Simulation summary

PW91 predicts that a monoclinic ordered Hf$_{0.5}$Ti$_{0.5}$O$_{2}$(100) slab in C2/m, monoclinic (15.0 Å thick film) (remark: doubtful: it includes the strain energy of another functional's geometry) has a specific surface energy of 1.10 J m⁻².